{"compound": "trigonal PdLiO₆Cl", "space_group": "#149", "system": "neutral H at an interstitial site, supercell size: 27 atoms", "method": "PBE0@PBE", "computed occupied-unoccupied gap [eV]": 1.903, "cell spin magnetic moment [μB]": 0.998, "highest spin moment of any atom [μB]": 0.119}
{"compound": "21R-SiC", "space_group": "R3m", "system": "Al substituting for Si (site 6 of 7), 14.3% Al", "method": "PBE+D4", "computed width of the largest electronic gap close to E_F [eV]": 1.122, "computed occupied-unoccupied gap [eV]": 0.000, "experimental value": "undoped SiC (21R, R3m): band gap 2.86 eV (exciton energy gap, at 4.2 or 6 K)"}